We ran DFT (PBE) on C4 Ta3 W1 [#12] (under biaxial strain of -1.5% in the (001) plane) and found that its atomic volume is 10.8 Å3/atom.